Computed values

At the LDA level, SmScO3 with the perovskite structure (orthorhombic Pnma, pseudocubic axes a ≤ b ≤ c, single domain at 0 K, cell clamped at its zero-stress geometry) shows a zero-frequency relative permittivity along a of 24.3, a b-axis static dielectric constant of 23.3 and a static dielectric constant along c of 23.3.
At the r²SCAN+rVV10 with PBEsol's Born charges and ε∞ level, SrTiO3 with the perovskite structure (stress-free, space group Cc, pseudocubic axes a ≤ b ≤ c, single domain at 0 K and fixed strain) (remark: this method missed its lab check; functionals disagree on whether it's polar; the soft mode is very sensitive to the pseudopotentials; the cell is polar, so this may be a frozen ferroelectric's response; its symmetry isn't settled; omits the quantum motion that keeps real SrTiO3 non-polar) shows a zero-frequency relative permittivity along a of 453, a b-axis static dielectric constant of 750 and a static dielectric constant along c of 750.